Computed values

## Na₅Li₃S₄ [Pm]
BEEF-vdW results
remark: doubtful: the cell and its end members may not have kept one structure
energy of mixing from Li2S and Na2S in the Pnma structure: 3.832 meV/atom